| compound | symmetry | system | method | remark | bond distance r_Ti–Al (bond with the largest elongation, shear strain 17.5%) [angstrom] | bond distance r_Ti–Al (bond with the largest elongation, shear strain 21%) [angstrom] | bond distance r_Ti–Al (bond with the largest elongation, shear strain 22.8%) [angstrom] | bond distance r_Ti–Al (bond with the largest elongation, shear strain 24.5%) [angstrom] |
|---|---|---|---|---|---|---|---|---|
| titanium aluminide (TiAl) | P4/mmm, No. 123 | L1₀ lattice, sheared in the [1-10] direction on the (111) plane, remaining stresses relaxed | r2SCAN meta-GGA | run without spin, though a magnetic state lies lower at the highest stress | 3.076 | 3.134 | 3.165 | 3.196 |